First-principles data

| crystal | symmetry | system | functional | result |
|---|---|---|---|---|
| orthorhombic iron nickel boride (Fe3NiB4) | Imm2 | (010) plane strained biaxially by +2.4% | PBEsol | longest Ni–neighbour distance in the first coordination sphere 2.212 Å; out-of-plane strain normal to (010) -2.379 % |
| orthorhombic MgY2NiAg intermetallic | Cmmm | (100) plane strained biaxially by +3% | PBEsol | longest Ni–neighbour distance in the first coordination sphere 3.175 Å; out-of-plane strain normal to (100) -2.416 % |
| orthorhombic platinum nickel silicide (PtNiSi2) | Pmc21 | uniaxial strain ε = -4.5% along [001] | PBE | longest Ni–neighbour distance in the first coordination sphere 2.867 Å; mean lateral strain ε_lat 1.528 % |
| orthorhombic MnFe2Co4Ni5 intermetallic | Pmmm | at a pressure of 12 GPa | PBEsol | longest Ni–neighbour distance in the first coordination sphere 2.431 Å; ΔV/V_0 -4.996 % |
| orthorhombic nickel cadmium oxide (NiCdO4) | Imma | at a pressure of 3 GPa | PBEsol | longest Ni–neighbour distance in the first coordination sphere 1.881 Å; ΔV/V_0 -8.621 % |
| orthorhombic nickel gallium antimonide (Ni2GaSb) | Pmn21 | uniaxial strain ε = +2.4% along [001] | PBEsol | longest Ni–neighbour distance in the first coordination sphere 2.953 Å; mean lateral strain ε_lat -0.725 % |
| MnP-type NiSi | Pnma | -3% biaxial strain in the (010) plane | PBEsol | longest Ni–neighbour distance in the first coordination sphere 2.643 Å; out-of-plane strain normal to (010) 3.631 % |
| PtNiGeSi | Pmn21 | - | PBE | longest Ni–neighbour distance in the first coordination sphere 3.056 Å |
| Pt2IrNiSi4 | Pm | -1.5% uniaxial strain along [001] | PBE | longest Ni–neighbour distance in the first coordination sphere 2.885 Å; mean lateral strain ε_lat 0.501 % |
| monoclinic Co3Ni intermetallic | P2/m | uniaxial strain ε = +0.5% along [001] | PBEsol | longest Ni–neighbour distance in the first coordination sphere 2.464 Å; mean lateral strain ε_lat -0.111 % |
| monoclinic platinum nickel silicide (PtNi3Si4) | Pm | (001) plane strained biaxially by -2.4% | PBEsol | longest Ni–neighbour distance in the first coordination sphere 2.857 Å; out-of-plane strain normal to (001) 2.637 % |
| orthorhombic nickel vanadium arsenide (NiVAs2) | Pmn21 | uniaxial strain ε = +1.6% along [100] | PBEsol | longest Ni–neighbour distance in the first coordination sphere 2.937 Å; mean lateral strain ε_lat -0.482 % |